DFT results

| Compound | Space group | Theory | Remark | Result |
|---|---|---|---|---|
| MnPdNiAl | P4mm | DFT-PBE | - | longitudinal speed of sound in a polycrystal 5.094 km/s; transverse speed of sound in a polycrystal 2.244 km/s; elastic Debye temperature 316.2 K |
| B2CTe | P3m1 | vdW-DF2 | doubtful: it includes the strain energy of another functional's geometry | formation energy 0.85 eV/atom |